[r²SCAN, with independent particles] Zr3Ag4Zn2 in Cccm: film extinction coefficient at 365 nm = 2.66, n_film(365 nm) = 1.48
[r²SCAN] Nb2Fe3Ir in P6_3/mmc: maximum local moment m_max = 2.71 Bohr magnetons, magnetisation μ0M = 0.00 T, absolute DOS spin polarization at EF = 0.00 %, lowest energy among non-FM spin configurations, referenced to FM = -64 meV per magnetic atom